Compound	Symmetry	Method	Calculated band gap E$_{g}$ [eV]
O$_{4}$RuTl	P2$_{1}$/c, no. 14	HSE06	1.8